Computed values

1. N2S3O2 in C2/c: r²SCAN+D4 calculated density 2.16 g/cm³, E_compound − E_competing phases 313 meV per atom
2. Li2CrO3 in Immm: hybrid DFT (HSE06) calculated band gap Eg 1.02 eV
3. Rb2FeO4 in P-3m1: r²SCAN+U calculated minimum direct energy gap 2.23 eV
4. rhodium sesquioxide in Cmc21, no spin: DFT (r2SCAN) calculated density 7.30 g/cm³, cohesion energy 4.59 eV per atom [experimental value: Rh2O3 (rhombohedral, R-3c): density 8.2 g/cm³]
5. NaNiBO3 in C2/c: r²SCAN+U enthalpy of formation -2.03 eV per atom
6. β-cupric pyrophosphate in C2/m: a test of r²SCAN's magnetic order (no splitting calculated) HSE06 mean altermagnetic band splitting 0.000 eV
7. LaIrP in I41md: DFT (r2SCAN) compression modulus 138 GPa
8. WOs5B2 in P-6m2: DFT (r2SCAN) shear modulus 201 GPa, Young's modulus (Y) 514 GPa
9. Rb4CoS4 in P-421c: DFT (r2SCAN) calculated density 3.00 g/cm³, E_compound − E_competing phases 113 meV per atom, cohesion energy 3.12 eV per atom
10. Li2AlBO4 in Pmn21: DFT (r2SCAN) calculated density 2.83 g/cm³, cohesion energy 5.75 eV per atom
11. NiBO3 in R-3, compare: mixture: DFT (LDA) V_LDA 7.80 Å³ per atom, energy of formation ΔEf (DFT-LDA) -1.801 eV per atom, highest LDA on-site magnetic moment 1.01 μB
12. Ge2OsS2 in P21/c: DFT (r2SCAN) enthalpy of formation -0.21 eV per atom